{"compound": "Si2P2O", "space_group": "I4/mmm", "method": "MACE-MPA-0 (machine-learned potential)", "volume [Å³/atom]": 18.9}
{"compound": "Na2ZnSe2", "space_group": "Ibam", "method": "PBEsol", "volume [Å³/atom]": 23.3}